Simulation summary

Task: estimate the PBEsol on HSE06 geometries result for V_C-P_C in 4H-silicon carbide (4H polytype, charge +2, spin 1/2, on the quasi-cubic site of C and the quasi-cubic site of C, about C1 symmetry, nucleus: Si with 3 C at 1.83 to 1.87 Å, with the most spin) (remark: the isotropic part lacks core polarization).
Answer: A_iso(²⁹Si) -98.0 MHz and ²⁹Si anisotropic hyperfine parameter b (with A∥ = a + 2b) -20.4 MHz

Q: What does PBEsol on HSE06 geometries give for Si on N's site next to a vacancy of N in beta-Si3N4 (space group P63/m) (charge -3, spin 1/2, on the N site with 3 Si at a mean 1.74 Å and the N site with 3 Si at a mean 1.74 Å, about C1 symmetry, nucleus: Si with 3 N at 1.74 to 1.79 Å and 1 Si at 2.20 Å, 4.74 Å from the atom with the most spin) (remark: the isotropic part lacks core polarization)?
A: The A_iso(²⁹Si) is -106 MHz and the ²⁹Si anisotropic hyperfine parameter b (with A∥ = a + 2b) is -4.09 MHz.

Q: What does DD-PBE0 on HSE06 geometries give for Ag on Si's site in diamond cubic Si (space group Fd-3m) (charge -1, spin 1, about C3v symmetry, nucleus: Si with 4 Si at 2.35 to 2.36 Å, 6.02 Å from the atom with the most spin, mean of 3 alike) (remark: the ground state is unsure; the isotropic part lacks core polarization)?
A: The A_iso(²⁹Si) is -7.35 MHz and the ²⁹Si anisotropic hyperfine parameter b (with A∥ = a + 2b) is -1.40 MHz.

Q: What does DD-PBE0 on HSE06 geometries give for Ga_Si-C_O in α-quartz silicon dioxide (charge 0, spin 1/2, about C1 symmetry, nucleus: Si with 4 O at 1.61 to 1.64 Å, 2.91 Å from the atom with the most spin) (remark: the isotropic part lacks core polarization)?
A: The A_iso(²⁹Si) is -13.7 MHz and the ²⁹Si anisotropic hyperfine parameter b (with A∥ = a + 2b) is -2.20 MHz.